tetragonal Ti₂Nb₃Co₄CuGe₄Si (I-4m2, no. 119) (temperature: 300) was studied in r2SCAN, where its largest eigenvalue of κ_lat (r2SCAN, phonon BTE, T = 300 K) equals 21.46 W m-1 K-1, its isotopically pure average lattice thermal conductivity at room temperature (r2SCAN, BTE) equals 19.34 W m-1 K-1, its four-phonon scattering fraction for heat-carrying modes at room temperature from the Boltzmann transport equation with r2SCAN equals 3.1 %, its κ-weighted median phonon MFP (r2SCAN, BTE, 300 K) equals 56.9 nm, its κ_lat along the a axis at room temperature from the phonon Boltzmann equation in r2SCAN equals 21.46 W m-1 K-1 and its lattice thermal conductivity along the b axis at room temperature (BTE, r2SCAN) equals 21.46 W m-1 K-1.